DFT results

HSE06 + Boltzmann transport with a constant relaxation time gives Cr5B3 (space group I4/mcm) (r2SCAN structure) (remark: the same calculation in r2SCAN missed its lab check on Hall coefficients for a constant mean free path) an ordinary weak-field Hall coefficient at 295 K (negative if electron-like) (field along a) of -2.67 ×10⁻¹⁰ m³/C, an ordinary weak-field Hall coefficient at 295 K (negative if electron-like) (field along c) of -2.88 ×10⁻¹⁰ m³/C and an ordinary weak-field Hall coefficient at 295 K (negative if electron-like) (averaged over directions) of -2.74 ×10⁻¹⁰ m³/C. r2SCAN ΔSCF on r2SCAN+rVV10 geometries predicts that a Cl atom (bonded to Ga of the surface) of reacted HCl (split into Cl (on Ga) and H (on As)) on bare GaAs (110) substrate (coverage 0.74 per nm²) (remark: not checked against measurements; other products may be lower) has a core-level Cl 2p3/2 binding-energy shift (relative to Cl bonded to H in gaseous HCl) of -4.75 eV, an initial-state part of the Cl 2p3/2 shift (relative to Cl bonded to H in gaseous HCl) of -1.46 eV and a final-state (screening) part of the Cl 2p3/2 shift (relative to Cl bonded to H in gaseous HCl) of -3.29 eV.